DFT results

crystal  symmetry  functional  remark  energy of formation [eV per atom]
LaCrC2  Amm2  PET-OMat-S (machine-learned potential)  -  -0.10
AuGaGeSe4  I-4  HSE06  -  -0.39
PtS4Sn  P2/c  HSE06  -  -0.45
STe3Zr2  P-3m1  r²SCAN+rVV10  -  -1.24
Ru2ScTi2V2Zr  P-4m2  r²SCAN+D3(BJ)  -  -0.36
HfPtS3Se3Zr  Cm  rev-vdW-DF2  -  -1.12
CoRh2Ta  Ama2  PBEsol  -  -0.45
RuAl2  Fddd  optB88-vdW  -  -0.69
Bi2CaO6Ti  R3  SevenNet-0 (machine-learned potential)  -  -2.19
Ge2MoTi2  P4/mbm  HSE06  -  -0.62
As2PtU  P4/nmm  HSE06  doubtful: it includes the strain energy of another functional's geometry  -0.94
Pb3SSeTe  C2/c  r2SCAN  -  -0.59
Au2MgS4Sn  I-42m  MS1  doubtful: it includes the strain energy of another functional's geometry  -0.36
Cu2In2S5Zn  Cm  SG4  doubtful: it includes the strain energy of another functional's geometry  -0.50
LaCoAs  I41md  r²SCAN+rVV10  -  -0.88
AlCo2Cu  P4/mmm  rev-vdW-DF2  doubtful: it includes the strain energy of another functional's geometry  -0.15